Computed values

trigonal MgHgZnS3 in P3m1
functional: GLLB-SC
hole mass (harmonic mean over directions): 0.458 m_e

tetragonal Na3AsSe4 in P-42_1c
functional: GGA-PBEsol
hole mass (harmonic mean over directions): 0.731 m_e

rhombohedral LiAsSe2 in R-3m
functional: PBEsol+D3(BJ)
remark: doubtful
hole mass (harmonic mean over directions): 0.416 m_e

orthorhombic ordered Sn0.75Ge0.25O2 in Pmmm
functional: LDA
hole mass (harmonic mean over directions): 1.531 m_e

trigonal Hf2Zr2SnS10 in P-3m1
functional: PBE+D3(BJ)
hole mass (harmonic mean over directions): 0.709 m_e

orthorhombic InGaAl4P6 in C222, [010] axis strained by +1.5%, remaining dimensions unchanged
functional: GLLB-SC
hole mass (harmonic mean over directions): 0.337 m_e

InGa5P6 in Cm
functional: GGA-PBEsol
hole mass (harmonic mean over directions): 0.249 m_e

trigonal YGa2Al3N6 in P3m1, under biaxial strain of +2% in the (11-20) plane
functional: GGA-PBE
hole mass (harmonic mean over directions): 0.532 m_e
energy relative to the unstrained cell: 9.848 meV/atom
mean in-plane stress, positive in tension: 6.510 GPa

cubic AlP, keeping the GaP lattice
functional: GGA-PBEsol
hole mass (harmonic mean over directions): 0.346 m_e

orthorhombic CuScSSe in Pmm2
functional: GGA-PBEsol
hole mass (harmonic mean over directions): 1.037 m_e

trigonal ordered InSe0.75S0.25 in P3m1
functional: r²SCAN+D3(BJ)
hole mass (harmonic mean over directions): 0.260 m_e
shear modulus (Hill average): 15.25 GPa
Young's modulus (Hill average): 38.67 GPa
elastic constant C11: 71.91 GPa
elastic constant C12: 23.94 GPa

monoclinic Cd3Al2SiO8 in Cm
functional: LDA
hole mass (harmonic mean over directions): 3.854 m_e

monoclinic Na2CuF4 in P2_1/c, under biaxial strain of -0.75% in the (100) plane
functional: GGA-PBEsol
remark: doubtful
hole mass (harmonic mean over directions): 6.748 m_e

rhombohedral InGa3Al2N6 in R3, under biaxial strain of +3% in the (0001) plane
functional: GGA-PBEsol
hole mass (harmonic mean over directions): 0.474 m_e
energy relative to the unstrained cell: 24.14 meV/atom
mean in-plane stress, positive in tension: 10.67 GPa

ZrSiO4 in I41/amd
functional: r²SCAN
hole mass (harmonic mean over directions): 2.347 m_e

AsTaBr8 in P2/m
functional: LDA
remark: doubtful
hole mass (harmonic mean over directions): 0.952 m_e

tetragonal LiBa2LaTi4O12 in I4/mmm
functional: AM05
remark: doubtful
hole mass (harmonic mean over directions): 2.507 m_e

SrPbHf2O6 in I-42m
functional: vdW-DF2
remark: doubtful
hole mass (harmonic mean over directions): 2.012 m_e

4H-SiC, under biaxial strain of +1.5% in the (0001) plane
functional: GGA-PBE
hole mass (harmonic mean over directions): 0.509 m_e
energy relative to the unstrained cell: 8.191 meV/atom
mean in-plane stress, positive in tension: 8.172 GPa
experiment: unstrained SiC (4H, P63mc): hole mass = 1 m_e (density-of-states)

In3GaSe4 in P3m1
functional: PBE+D3(BJ)
hole mass (harmonic mean over directions): 0.124 m_e
shear modulus (Hill average): 14.96 GPa
Young's modulus (Hill average): 37.94 GPa
elastic constant C11: 67.24 GPa
elastic constant C12: 20.90 GPa

monoclinic MgCd2Se3 in P2_1, [010] axis strained by +1%, remaining dimensions unchanged
functional: r²SCAN
hole mass (harmonic mean over directions): 0.417 m_e
energy relative to the unstrained cell: 0.621 meV/atom
uniaxial stress, positive in tension: 0.712 GPa

Na2O in Pnma, +3% uniaxial strain along [100]
functional: PBE+D3(BJ)
remark: doubtful
hole mass (harmonic mean over directions): 1.102 m_e

SnSi2O6 in C222
functional: AM05
remark: doubtful
hole mass (harmonic mean over directions): 2.027 m_e

monoclinic TaNbO5 in P2/m, at 20 GPa
functional: GGA-PBE
hole mass (harmonic mean over directions): 2.575 m_e